crystal & space group & system & experiment & method & remark & result \\
\hline
LaYCu2 & Fm-3m & (110) surface, 9.9 Å film & - & r²SCAN & - & surface energy 0.93 J/m² \\
Zn₂RhY₃ & P4/mmm, no. 123 & - & - & optB88-vdW & - & density of states within about 0.4 eV of the Fermi level 0.725 states/eV per atom \\
Au₃Ca₂Sr & P4/mmm, no. 123 & - & - & HISS & - & calculated band gap 0.00 eV \\
ZrRu₂PbO₆ & R3, no. 146 & neutral vacancy on the Zr sublattice, supercell of 40 atoms & - & PBEsol & - & density of states within about 0.4 eV of the Fermi level 0.635 states/eV per atom; spin polarisation near the Fermi level -14.27 %; net spin moment of the cell 5.743 μB; largest spin moment on one atom 0.725 μB \\
Ti4Mo & I4/m & (100) surface, 10.7 Å film & - & HSE06 & - & work function 3.75 eV \\
CuC₄N₂H₄Cl₂ & C2/m, no. 12 & 2D slab, 1 layer thick & - & r2SCAN+D3(BJ) & - & cleavage energy 0.33 J/m² \\
AmRbO₂F₂ & R3̄m, no. 166 & - & - & PBEsol & - & bulk modulus 52 GPa \\
InGa2AlSe6 & C2/c & - & - & mBEEF & - & electron effective mass 0.12 electron masses \\
Au₄Ba₃ & R3̄, no. 148 & - & - & r2SCAN+D3(BJ)-ATM+SOC & - & density of states within about 0.4 eV of the Fermi level 0.547 states/eV per atom \\
GaSc₂AlN₄ & P2/m, no. 10 & - & - & r²SCAN & - & lattice constant a 5.253 Å; lattice constant b 3.079 Å; lattice constant c 5.337 Å; density 4.963 g/cm³; mean distance to the nearest neighbour 2.131 Å; mean distance from Ga to its 6 nearest neighbours 2.139 Å \\
tetragonal Pt₂Si & - & Sb substitutional on Pt, 1-in-16 replacement & - & HSE06 & - & substitution energy 3.97 eV \\
MoWSSe₃ & R3m, no. 160 & As substitutional on S, 1-in-4 replacement & - & TASK & - & calculated widest gap near the Fermi level 0.660 eV; calculated gap between filled and empty levels 0.000 eV \\
Bi₂ScCa & R3̄m, no. 166 & - & - & PBEsol & without LO-TO splitting & highest zone-center phonon 192 cm⁻¹ \\
Y₂LaPS₂ & P1, no. 1 & - & - & PBEsol & - & density of states within about 0.4 eV of the Fermi level 0.386 states/eV per atom; energy of mixing from Y3PS2 and La3PS2 in the C2/m structure 17.39 meV/atom \\
MoWTaSe₆ & Cm, no. 8 & 2D slab, 1 layer thick & - & r2SCAN+D3(BJ) & - & density of states within about 0.2 eV of the Fermi level 0.439 states/eV per atom \\
OsRb₂F₂Br₄ & C2/m, no. 12 & vanadium substitutional on Os, 1-in-4 replacement & - & r²SCAN & - & substitution energy -4.48 eV \\
AuNi(0 0 1) slab & P4/nmm, no. 129 & t_film = 20.8 Å & - & HSE06 & - & magnetic moment 0.36 μB per atom \\
ScBr₂I & C2/m, no. 12 & Zr substitutional on Sc, 1-in-8 replacement & - & HSE06+D3(BJ) & - & calculated widest gap near the Fermi level 2.095 eV; calculated gap between filled and empty levels 1.295 eV; net spin moment of the cell 1 μB; largest spin moment on one atom 0.586 μB \\
Al₅Cu₇Ti & C2, no. 5 & neutral vacancy on the Cu sublattice (site 3 of 3), 26-atom supercell, elemental reference states & - & HSE06 & doubtful: it includes the strain energy of another functional's geometry & formation energy 1.14 eV \\
Ga₂Ir₃Fe & P4/mmm, no. 123 & - & - & PET-OMat-S (machine-learned potential) & - & lowest optical phonon at the zone centre (negative if imaginary) 66.92 cm⁻¹ \\
NaSnF2Br & P21/m & - & - & PBEsol & - & lowest optical phonon at the zone centre (negative if imaginary) 47.64 cm⁻¹ \\
Ag₂MgBa₃ & P4/mmm, no. 123 & neutral Ag antisite on the Mg site, supercell of 24 atoms & - & r2SCAN+SOC & - & density of states within about 0.4 eV of the Fermi level 0.865 states/eV per atom \\
Ca2GaGeAs & P21/m & - & - & PBEsol & - & bulk modulus 34 GPa \\
orthorhombic SiSe₂ & - & - & SiSe2 (phase not stated): band gap = 2.4 eV & HSE06+D3(BJ) & - & calculated widest gap near the Fermi level 2.678 eV; calculated gap between filled and empty levels 2.678 eV \\
Y4AuAl3 & P4/mmm & neutral Y interstitial, 32-atom cell & - & r²SCAN & - & largest shift of a host atom 2.029 Å \\
Al₃AuPd₄La₂ & P4̄m2, no. 115 & neutral Al antisite on the La site, 40-atom supercell, elemental reference states & - & PBEsol & - & formation energy 1.77 eV \\
HfAg₂Cl₆ & P3̄1m, no. 162 & - & - & HISS+SOC & - & calculated band gap 4.79 eV \\
AuRb₃KBr₂Cl & Pm, no. 6 & - & - & PBEsol & - & bulk modulus 14 GPa \\
IrMo₅V₆ & Immm, no. 71 & neutral Mo antisite on the vanadium site (8-fold site), supercell of 24 atoms & - & r²SCAN & - & mean outward shift of the defect site's first shell of neighbours 0.017 Å; largest shift of a host atom 0.032 Å \\
rhombohedral GeTe & - & Cr substitutional on Ge, dopant: Cr, 12.5% & - & r²SCAN & - & net spin moment of the cell 4 μB; largest spin moment on one atom 3.978 μB \\
ZnNiRuHf & Pmmm, no. 47 & Ti substitutional on Hf, dopant: Ti, 12.5% & - & HSE06 & - & density of states within about 0.4 eV of the Fermi level 0.175 states/eV per atom \\
SnRu₅Hf₄ & P4/mmm, no. 123 & - & - & MACE-MPA-0 (machine-learned potential) & - & shear modulus (Hill average) 91.18 GPa; Young's modulus (Hill average) 236.2 GPa; elastic constant C11 334.6 GPa; elastic constant C12 127.9 GPa; elastic constant C13 116.3 GPa; elastic constant C33 338.3 GPa \\